DFT results

At the r2SCAN+rVV10 level, orthorhombic Sr4Rh (space group #64) shows a reflectivity (450 nm) of 47 %, a reflectivity (550 nm) of 51 %, a reflectivity (633 nm) of 55 % and a reflectivity (650 nm) of 56 %. According to r²SCAN, orthorhombic LaScGa3 (space group #63) has a reflectivity (450 nm) of 45 %, a reflectivity (550 nm) of 46 %, a reflectivity (633 nm) of 50 % and a reflectivity (650 nm) of 51 %. At the r²SCAN level, hexagonal LaCuP (space group #187) shows a reflectivity (450 nm) of 37 %, a reflectivity (550 nm) of 44 %, a reflectivity (633 nm) of 43 % and a reflectivity (650 nm) of 43 %. At the r²SCAN level, hexagonal ScRhGa (space group #189) shows a reflectivity (450 nm) of 54 %, a reflectivity (550 nm) of 48 %, a reflectivity (633 nm) of 42 % and a reflectivity (650 nm) of 44 %. At the r²SCAN level, tetragonal CaMnCoSi2 (space group #119) shows a reflectivity (450 nm) of 43 %, a reflectivity (550 nm) of 50 %, a reflectivity (633 nm) of 47 % and a reflectivity (650 nm) of 46 %. At the r²SCAN level, TiNb5C6 (space group C2/m) shows a reflectivity (450 nm) of 35 %, a reflectivity (550 nm) of 37 %, a reflectivity (633 nm) of 40 % and a reflectivity (650 nm) of 41 %. At the r²SCAN level, orthorhombic LaAu2Sb (space group #59) shows a reflectivity (450 nm) of 44 %, a reflectivity (550 nm) of 51 %, a reflectivity (633 nm) of 54 % and a reflectivity (650 nm) of 56 %. According to r²SCAN, orthorhombic Mg6CuSi (space group #38) has a reflectivity (450 nm) of 77 %, a reflectivity (550 nm) of 70 %, a reflectivity (633 nm) of 74 % and a reflectivity (650 nm) of 75 %. According to r²SCAN, cubic CaAg4Ga (space group #216) has a reflectivity (450 nm) of 65 %, a reflectivity (550 nm) of 74 %, a reflectivity (633 nm) of 71 % and a reflectivity (650 nm) of 71 %. According to r²SCAN, Pd4CuSb (space group Cmmm) has a reflectivity (450 nm) of 48 %, a reflectivity (550 nm) of 57 %, a reflectivity (633 nm) of 62 % and a reflectivity (650 nm) of 62 %. At the r²SCAN level, Ca3ZrTa3N8 (space group R-3m) shows a reflectivity (450 nm) of 35 %, a reflectivity (550 nm) of 25 %, a reflectivity (633 nm) of 20 % and a reflectivity (650 nm) of 19 %. At the r²SCAN level, rhombohedral Ni3Sn2 (space group #166) shows a reflectivity (450 nm) of 41 %, a reflectivity (550 nm) of 53 %, a reflectivity (633 nm) of 62 % and a reflectivity (650 nm) of 63 %. According to r²SCAN, monoclinic Tb2Rh3Si5 (space group #15) has a reflectivity (450 nm) of 41 %, a reflectivity (550 nm) of 44 %, a reflectivity (633 nm) of 46 % and a reflectivity (650 nm) of 47 %. According to r2SCAN+rVV10, tetragonal Ca4ScSe5 (space group #139) has a reflectivity (450 nm) of 18 %, a reflectivity (550 nm) of 15 %, a reflectivity (633 nm) of 12 % and a reflectivity (650 nm) of 12 %. According to r²SCAN, Sr2Rh3Sn4 (space group Fmmm) has a reflectivity (450 nm) of 53 %, a reflectivity (550 nm) of 55 %, a reflectivity (633 nm) of 56 % and a reflectivity (650 nm) of 55 %. According to r²SCAN, La2NiGe3 (space group Fmmm) has a reflectivity (450 nm) of 43 %, a reflectivity (550 nm) of 48 %, a reflectivity (633 nm) of 48 % and a reflectivity (650 nm) of 48 %. According to r²SCAN, orthorhombic BaLaAu2 (space group #31) has a reflectivity (450 nm) of 26 %, a reflectivity (550 nm) of 49 %, a reflectivity (633 nm) of 55 % and a reflectivity (650 nm) of 57 %. At the r²SCAN level, tetragonal Y2Sc2Sn2N (space group #139) shows a reflectivity (450 nm) of 35 %, a reflectivity (550 nm) of 48 %, a reflectivity (633 nm) of 47 % and a reflectivity (650 nm) of 47 %. At the r²SCAN level, tetragonal LaRuIrB2 (space group #119) shows a reflectivity (450 nm) of 42 %, a reflectivity (550 nm) of 42 %, a reflectivity (633 nm) of 41 % and a reflectivity (650 nm) of 40 %. At the r²SCAN level, orthorhombic MoPd5Pt2 (space group #55) shows a reflectivity (450 nm) of 70 %, a reflectivity (550 nm) of 73 %, a reflectivity (633 nm) of 74 % and a reflectivity (650 nm) of 75 %. According to r²SCAN, Ba2Ir2Sn2N (space group C2/m) has a reflectivity (450 nm) of 36 %, a reflectivity (550 nm) of 42 %, a reflectivity (633 nm) of 43 % and a reflectivity (650 nm) of 43 %. At the r²SCAN level, orthorhombic BaCa2Cu (space group #63) shows a reflectivity (450 nm) of 53 %, a reflectivity (550 nm) of 63 %, a reflectivity (633 nm) of 65 % and a reflectivity (650 nm) of 66 %. According to r²SCAN, orthorhombic LaZn2Ga4 (space group #65) has a reflectivity (450 nm) of 68 %, a reflectivity (550 nm) of 69 %, a reflectivity (633 nm) of 73 % and a reflectivity (650 nm) of 74 %. At the r²SCAN level, Ti3Mn (space group Cmcm) shows a reflectivity (450 nm) of 44 %, a reflectivity (550 nm) of 46 %, a reflectivity (633 nm) of 49 % and a reflectivity (650 nm) of 50 %. At the r2SCAN+rVV10 level, tetragonal Zn2GaTe4 (space group #121) shows a reflectivity (450 nm) of 28 %, a reflectivity (550 nm) of 22 %, a reflectivity (633 nm) of 16 % and a reflectivity (650 nm) of 15 %. At the r²SCAN level, LaPtGe (space group P-6m2) shows a reflectivity (450 nm) of 34 %, a reflectivity (550 nm) of 41 %, a reflectivity (633 nm) of 54 % and a reflectivity (650 nm) of 55 %. According to r²SCAN, monoclinic Sr2PdCu (space group #11) has a reflectivity (450 nm) of 43 %, a reflectivity (550 nm) of 50 %, a reflectivity (633 nm) of 55 % and a reflectivity (650 nm) of 56 %. According to r²SCAN, monoclinic Zr2Pd3Au2 (space group #12) has a reflectivity (450 nm) of 51 %, a reflectivity (550 nm) of 49 %, a reflectivity (633 nm) of 52 % and a reflectivity (650 nm) of 52 %. According to r²SCAN, tetragonal TiTa3Nb4 (space group #123) has a reflectivity (450 nm) of 49 %, a reflectivity (550 nm) of 45 %, a reflectivity (633 nm) of 53 % and a reflectivity (650 nm) of 56 %. At the r²SCAN level, monoclinic Mg3Ag2Zn4 (space group #12) shows a reflectivity (450 nm) of 78 %, a reflectivity (550 nm) of 73 %, a reflectivity (633 nm) of 74 % and a reflectivity (650 nm) of 74 %. According to r²SCAN, monoclinic Tl2GaF8 (space group #12) has a reflectivity (450 nm) of 4 %, a reflectivity (550 nm) of 2 %, a reflectivity (633 nm) of 7 % and a reflectivity (650 nm) of 13 %. At the r²SCAN level, Zr3Pd2CuZn3 (space group P-62m) shows a reflectivity (450 nm) of 54 %, a reflectivity (550 nm) of 59 %, a reflectivity (633 nm) of 61 % and a reflectivity (650 nm) of 61 %.